tetragonal CoSc2 (space group I4/mcm, no. 140) / optB88-vdW / net moment: 0.00 μB per atom
spinel Fe2ZnO4 / LAK (remark: in its own antiferromagnetic order) / net moment: 0.00 μB per atom